Computed values

Dy5ZrS8 (space group Immm) was studied in DFT-PBEsol (remark: 4f moments left out), where its net magnetization equals 0.00 μ_B/atom. In₂CuGe₂P₅ (space group C2) was studied in DFT-r2SCAN, where its net magnetization equals 0.00 μ_B/atom. HfGa₂Se₄ (space group P3̄m1) was studied in r2SCAN+D4, where its net magnetization equals 0.00 μ_B/atom. Li₂SiCl₆ (space group P3̄1m) was studied in r2SCAN+rVV10, where its net magnetization equals 0.00 μ_B/atom. AlTlF₄ (space group Cmcm) was studied in DFT-HSE06, where its net magnetization equals 0.00 μ_B/atom. MoAlNaO₅ (space group Cc) was studied in DFT-r2SCAN, where its net magnetization equals 0.00 μ_B/atom. B11 ZrAg (space group P4/nmm) was studied in DFT-r2SCAN, where its net magnetization equals 0.00 μ_B/atom. Within DFT-r2SCAN, RuSc₃C₄ (space group Immm) is found to have a net magnetization of 0.00 μ_B/atom.